Compound; Symmetry; Case; Functional; WF [eV]
Y₂Ni₃PdGa₄ intermetallic; P4̄m2; (1 0 0) face, YNi₂Ga₂ termination above YNiPdGa₂; r2SCAN; 4.03
Fe₂PdAl₃ intermetallic; P4/mmm; (1 0 0) face, 3 Al termination above Fe₂Pd; r2SCAN; 3.42
TiNi₂Cu intermetallic; Pmmn; (0 1 0) face, TiCu termination above 2 Ni; r2SCAN; 3.36
Ta2FeB2; P4/mbm; (201) surface, ending in B over Ta; r2SCAN; 4.51
Heusler GaTiFe₂(1 1 1) slab; -; Fe termination above Ga; r2SCAN; 3.80
lanthanum hafnium nitride La₄HfN₅; I4; (1 3 0) face, N termination above La₄HfN₃; r2SCAN; 1.50
antiperovskite NiFe₃N(1 1 1) slab; -; a half-occupied layer of N termination above Fe₃Ni; r2SCAN; 5.28
CsCl-type AlSc(1 0 0) slab; -; Al termination above Sc; r2SCAN; 3.85
Sr14Al8Ge3; R-3; (01-12) surface, ending in 2 Sr over Al; r2SCAN; 2.57
Nb₆RhPd intermetallic; Pm3̄; (1 1 1) face, Pd termination above 3 Nb; r2SCAN; 3.80
La₂MgPt₂Zn₃ intermetallic; Cm; (0 0 1) face, Zn termination above LaPt; r2SCAN; 3.85
zircon-type CrTbO₄(1 0 1) slab; -; O termination above CrO and O; r2SCAN; 5.51
calcium rhodium boride CaRh₂B₂; Fddd; (1 1 1) face, Ca termination above B; r2SCAN; 3.30
nickel aluminum germanide Ni₄Al₃Ge; R3; (011̄2) face, Ge termination above NiAl; r2SCAN; 4.93
Ta₃PdCu intermetallic; I4mm; (1 0 3) face, Cu termination above Pd; r2SCAN; 4.45
Sr₂MgZn₄Sn₃ intermetallic; P4̄m2; (0 0 1) face, a half-occupied layer of Sr termination above Sn; r2SCAN; 3.10